First-principles data

Task: estimate the r²SCAN result for TiReB (Cmcm) (remark: −2.03 eV and −3.30 eV on other faces).
Answer: nitrogen adsorption energy calculated with the r²SCAN functional -2.09 eV

Experiment gives SnO2 (cassiterite, P42/mnm) a formation enthalpy of -1.9956 eV/atom (298 K).
Q: What does r²SCAN give for SnO2 (P-3m1)?
A: The E_form is -1.6 eV per atom.

Task: estimate the r²SCAN result for PrIn2Sn(111) surface (P4/mmm, No. 123) (remark: on (111), C next to In, O to In and Pr).
Answer: CO2 dissociation barrier starting from the gas-phase molecule at the r2SCAN level 0.684 eV, r2SCAN activation energy for dissociation of adsorbed CO2 1.00 eV and transition-state (TS) energy for CO2 splitting at the r2SCAN level 0.68 eV

Task: estimate the r²SCAN result for the (11-1) surface of monoclinic HfO2 (P21/c).
Answer: IP 6.8 eV

Q: What does r²SCAN+rVV10 give for Ba11Bi10 (Immm, No. 71)?
A: The E_form is -1.1 eV per atom.

Q: What does r²SCAN+rVV10 give for AgPbBr3 (Cmcm, No. 63)?
A: The E_form is -0.8 eV per atom.

Q: What does r²SCAN+rVV10 give for double perovskite La2MgGeO6?
A: The ρ is 6.73 g/cc, the energy relative to competing phases is -49 meV per atom and the atomization energy per atom is 6.34 eV per atom.

Task: estimate the r²SCAN result for BaCd2O3(100) surface (Pmmn, No. 59).
Answer: IP 4.5 eV